Computed values

Compound & Case & Functional & Remark & Result \\
\hline
lithium interstitial in hydrogenated SiCN glass, 39 at.% hydrogen & electron chemical potential at midgap & r²SCAN+rVV10 on r²SCAN geometries & not checked against measurements; the glass is a bond-switching model & minimum-energy charge state q 1 e \\
gaseous MoFCl & name: chlorofluoromolybdenum & ωB97M-V//ωB97X-D3(BJ) & - & Mo 4d weight in the hole orbital created by vertical ionization 48 %; Mo 5s weight in the hole orbital created by vertical ionization 36 %; Cl 3p weight in the hole orbital created by vertical ionization 6 %; F 2p weight in the hole orbital created by vertical ionization 5 %; fraction of the orbital vacated by vertical ionization not spanned by the occupied free-atom shells 6 %; RMS radius of the vertically ionized orbital 1.6 Å \\
InCp adsorbed on amorphous InGaZnO4 with 6.9 OH per nm² & molecular adsorption, coverage 0.86 nm⁻² & ωB97M-V//r²SCAN+rVV10 & not checked against measurements; partly dissociated, with a bond stretched by over 18%; one small patch, and a learned potential made the glass; the surface is metastable, as it has a lower form & adsorption energy, negative when adsorption is favourable -0.93 eV \\
diamond cubic Si & interstitial tantalum (Ta$_\text{i}$), charge +1, spin 1, about C3v symmetry, nucleus: Si with 4 Si at 2.33 to 2.44 Å and 1 Ta at 2.49 Å, 2.49 Å from the atom with the most spin, mean of 3 alike & r²SCAN on HSE06 geometries & the ground state is unsure; sensitive to the k-mesh & net spin within the atom's Voronoi cell 0.046 electrons \\
aqueous cleavage of the B-O bond of B(OH)2-OSi(OH)3 (a cluster model of borosilicate glass) by water (helped by F⁻) & extra explicit waters: 3, etchant: 1 M, mechanism: associative & PBE0-D3(BJ)/SMD//B3LYP-D4 & this method missed its lab check & ΔG of the product complex vs. separated reactants (25 °C) -3.7 kJ/mol \\
amorphous Ga-Zn oxide (Ga:Zn = 1:5) & Zn atom (bonded to 4 O at 1.93 to 2.04 Å) (the lower in coupling of 2 such), defect-free, quenched sample 2 & HSE06 on r²SCAN geometries & such values missed their lab check; a learned potential made the glass & nuclear quadrupole coupling constant C_Q of ⁶⁷Zn 9.8 MHz \\
ligand-to-surface H transfer converting Ta(CH$_{3}$CH(CH$_{2}$)CH$_{3}$)F$_{4}$* to Ta(CH$_{3}$C(CH$_{2}$)CH$_{3}$)F$_{4}$* + H* on Al$_{3}$Ta(110) (Al-terminated) & - & optB88-vdW//rev-vdW-DF2 & this method puts whole depositions too far uphill & energy of reaction with all species adsorbed separately 0.50 eV \\
pseudomorphic Zn overlayer on Hf(0001) & - & RPBE & the same calculation in r2SCAN+rVV10 missed its lab check on wetting; the slab's magnetism may be an artefact & differential formation energy per atom of monolayer 1, unstrained bulk metal reference (wetting if negative) -0.35 eV; film growth energy per atom for monolayer 2, referenced to the relaxed bulk metal -0.02 eV; film growth energy per atom for monolayer 3, referenced to the relaxed bulk metal -0.01 eV; Δγ = (E$_{ML}$/sub − E$_{sub}$ − N E$_{bulk}$)/A -0.62 J/m2; average energy per atom to desorb the whole first monolayer as free atoms 1.09 eV; energy per film atom to move the first monolayer from on top of the substrate to just below its top layer 0.48 eV \\
m-HfO$_{2}$ & nitrogen incorporated on the oxygen sublattice (N$_\text{O}$), 3-fold O site, q = -1, 1e20 cm⁻³ defects, no phonon-carrier scattering & HSE06 (partly with r²SCAN force constants) + T-matrix and Boltzmann transport & the same calculation in r2SCAN missed its lab check on dopants that give free carriers; the defect's scattering is probably a little low; the host's anharmonic force constants fit less well than usual & average phonon-defect scattering rate at 1.5 THz 0.20 ns⁻¹; average phonon-defect scattering rate at 2 THz 0.84 ns⁻¹; average phonon-defect scattering rate at 3 THz 12 ns⁻¹; average phonon-defect scattering rate at 4 THz 15 ns⁻¹; average phonon-defect scattering rate at 6 THz 14 ns⁻¹; average phonon-defect scattering rate at 8 THz 24 ns⁻¹ \\
the gas-phase dissociation LaCl2(NMe2)⁺ → LaCl(NMe2)⁺ + Cl & - & ωB97M-V//ωB97X-D3(BJ) & not checked against measurements & ΔE$_{diss}$(0 K) 2.92 eV \\
the aqueous equilibrium [Ge(OH)4] + C2H6O2 ⇌ [Ge(C2H5O2)(OH)3] + H2O & ligand, in any protonation state: ethylene glycol & ωB97M-V/SMD//B3LYP-D4 with 12 explicit outer waters & not checked against measurements, and ωB97M-V/SMD's mean absolute error on binding constants is 1.8 log units & log K$_{eq}$ at 25 °C -0.3; standard Gibbs free energy change for the reaction at 25 °C 2.0 kJ/mol \\
bcc Mo(110) / one sheet of graphene / bcc Mo(110) junction & listed from the bottom up, matched at 6:8:6 surface cells, strained by up to 2.3%, each crystal's close-packed rows turned from the last one's by 7° then 7°, taking the sheet's zigzag rows & PBEsol + Landauer transport & the same calculation in r2SCAN missed its lab check on sharp joins of pure metals; an idealized interface; a layer is distorted or partly rebuilt & ASR (area-specific resistance) 2.67 fΩ m²; mean electron reflectance 76.4 %; Landauer–Büttiker conductance per unit area 0.2858 ×10¹⁵ S/m² \\